Simulation summary

Formula  Symmetry  Functional  Conduction-band effective mass [m₀]
Rb4MgP2  R-3m  r2SCAN+SOC  0.25